DFT results

Q: What does HSE06 on r2SCAN geometries give for a Ga atom (bonded to 4 O; 2.87 Å from the defect) at interstitial H (charge -1; as H on metal; nearest metals In at 1.7 Å, Ga at 1.9 Å, Ga at 2.9 Å, In at 3.4 Å and In at 3.5 Å) in amorphous InGaZnO4 (remark: such values missed their lab check; a learned potential made the glass; usually not the lowest form at this charge)?
A: The quadrupole coupling C_Q of ⁷¹Ga is 19.3 MHz.